Simulation summary

## SnHgS2 (space group R3m)
rev-vdW-DF2 results
average electron effective mass: 0.23 m_0

## Na6Se2O8FCl (space group Fm-3m)
MS2 results
average electron effective mass: 0.54 m_0

## corundum-type In2O3 (space group R-3c), biaxial ε∥ = -1.6%, (0001) plane
PBEsol results
average electron effective mass: 0.16 m_0
expt.: unstrained In2O3 (Ia-3): electron mass = 0.3 m_e (density-of-states)

## ordered Rb0.75Li0.25Ge (space group Pnma)
PBE+D3(BJ) results
average electron effective mass: 0.31 m_0

## LaBiAl2O6 (space group Fm-3m)
PBEsol results
average electron effective mass: 0.24 m_0

## natisite-type Li2TiGeO5, P = 10 GPa
LDA results
average electron effective mass: 4.06 m_0

## NaLuO2 (space group R-3m)
PBE results
average electron effective mass: 0.37 m_0

## HfGeSi4N8 (space group R3m), biaxial ε∥ = -3%, (10-10) plane
optB88-vdW results
average electron effective mass: 0.38 m_0